Within r2SCAN meta-GGA, the (001) face of Sr23CuHf4O32 (Cm) (remark: may be polar) is found to have a surface energy of 0.66 J/m².
Within RPBE, Fe3Co4Al (P4/mmm) (remark: on (100)) is found to have a double layer's capacitance in RPBE of 19.1 μF/cm² and a potential of zero charge in RPBE of -0.13 V.
ScNiSi3 (Cmmm) was studied in r2SCAN+rVV10, where its elongation of the equilibrium shape equals 1.2, its flatness of the equilibrium shape equals 1.056, its mean surface energy of the equilibrium shape equals 1.77 J/m², its formation energy of a 5 nm particle equals -0.438 eV per atom and its sphericity of the equilibrium shape equals 0.92.
The (10-12) face of Fe3Al2Ge (P63/mmc) was studied in RPBE, where its adsorption energy of H by RPBE equals -0.528 eV.
Rh5Pt2 (C2/m) was studied in r2SCAN meta-GGA, where its density equals 15.16 g/cm³, its energy above competing phases equals 0 meV/atom, its cohesive energy equals 5.53 eV/atom and its states at Fermi level equals 1.42 per eV per atom.
Within RPBE, the (0001) surface of SnSb3 (R-3m) (slab: large) is found to have an adsorption energy of H by RPBE of 0.283 eV, an adsorption energy of CO by RPBE of -0.01 eV and an adsorption energy of H less that of CO by RPBE of 0.29 eV.
MnGa2 (P4/mmm) was studied in r2SCAN meta-GGA, where its density equals 6.60 g/cm³, its energy above competing phases equals 19 meV/atom, its cohesive energy equals 3.13 eV/atom and its states at Fermi level equals 0.50 per eV per atom.
Within r2SCAN meta-GGA, the (10-14) face of K2(N3)Br (R-3m) (remark: on (10−14), next to N) is found to have an energy of H2's fragments side by side in r2SCAN of 0.03 eV.
Within r2SCAN meta-GGA, Sr2Ca(PO4)2 (R-3m) is found to have a volume of 12.4 Å³ per atom.
Se in an interstitial position in AlRuO4 (P21/c) was studied in r2SCAN meta-GGA, where its change of the cell's net moment with one Se atom added equals 1.94 μB.
FeCo2Ge3 (Pmma) was studied in r2SCAN meta-GGA, where its elongation of the equilibrium shape equals 1.07, its flatness of the equilibrium shape equals 1.13, its share of the equilibrium shape on its main form of face equals 23 %, its mean surface energy of the equilibrium shape equals 1.414 J/m², its formation energy of a 5 nm particle equals 0.131 eV per atom and its sphericity of the equilibrium shape equals 0.94.
Within r2SCAN, against HSE06's band edges, a Mn atom occupying a Ti lattice site in brookite TiO2 (Pbca) is found to have a defect's donor level, below the conduction-band bottom of 3.24 eV, a defect's acceptor level, above the valence-band top of 2.60 eV and a defect's deepest level, from the nearer band edge of 1.27 eV.
Within r2SCAN meta-GGA, RbAgBi2O4 (C2/m) is found to have a density of 6.67 g/cm³, an energy above competing phases of 42 meV/atom and a cohesive energy of 3.58 eV/atom.
Within r2SCAN+rVV10, CaIn2P2 (P63/mmc) is found to have a density of 4.50 g/cm³, an energy above competing phases of -68 meV/atom and a cohesive energy of 3.70 eV/atom.
Within r2SCAN meta-GGA, TiSb2 (I4/mcm) is found to have a mean energy of a set of vacancies of 1.77 eV.
Within the study of adsorption in HSE06+D4 (starting from r2SCAN's structures), the (110) surface of B2 NiGa (Pm-3m) is found to have an adsorption energy of H by HSE06+D4 of -0.27 eV, an adsorption energy of N by HSE06+D4 of 1.16 eV and an adsorption energy of H less that of N by HSE06+D4 of -1.43 eV.